We ran DFT-r2SCAN on a neutral At-on-Cd antisite in a sheet of CdAt2 (36-atom cell) and found that its VBM depth below vacuum is 5.54 eV.

When the Al2CS(110) surface (I-42d, No. 122) (8.9 Å film) is calculated with WC, the VBM depth below vacuum is 5.07 eV.

When a freestanding sheet of CuBiSeTe (R-3m, No. 166) (2 layers) is calculated with r2SCAN+rVV10, the VBM depth below vacuum is 5.25 eV.

We ran r2SCAN+D3(BJ) on a freestanding sheet of ZrP2O6F2 (P-3m1, No. 164) (2 layers) and found that its VBM depth below vacuum is 8.36 eV.

When the (110) surface of ScAlN2 (P4/nmm) (10.8 Å film) is calculated with r2SCAN+rVV10, the VBM depth below vacuum is 3.89 eV.

We ran HISS on the ordered GaAs0.5Sb0.5(100) surface (Pmn21, No. 31) (6.2 Å film) and found that its VBM depth below vacuum is 5.40 eV.

When a freestanding sheet of Mg2MnI6 (P-31m, No. 162) (1 layer) is calculated with DFT (LDA), the VBM depth below vacuum is 6.24 eV.

We ran DFT-HSE06 on the ordered Cd0.8Hg0.2S0.2Te0.8(11-20) surface (R3m, No. 160) (9.0 Å film) and found that its VBM depth below vacuum is 5.78 eV.